Calculated properties

a GaRh3S6(121) slab in P2_1 was studied in r2SCAN (remark: may be polar), where its surface energy γ equals 1.0 J m-2.
a GeSeS(001) slab in P2_1/c was studied in r2SCAN, where its surface energy γ equals 0.0 J m-2.
a Ca2PtInGaAs3(10-11) slab in P-6m2 was studied in r2SCAN+rVV10, where its surface energy γ equals 1.0 J m-2.
Within r2SCAN+rVV10, a Bi4CuSnIr7Se11(01-12) slab in R3 is found to have a surface energy γ of 1.1 J m-2.
a Sr4Sb2Se(111) slab in Pbam was studied in r2SCAN+rVV10, where its surface energy γ equals 0.6 J m-2.
Within r2SCAN, a VSi2(010) slab in Ccce is found to have a surface energy γ of 2.2 J m-2.
The (010) surface of TlGeTe2 in Pbam was studied in r2SCAN+rVV10, where its surface energy γ equals 0.2 J m-2.
a Cd2Ge2As3P(201) slab in C2 was studied in r2SCAN+rVV10, where its surface energy γ equals 0.8 J m-2.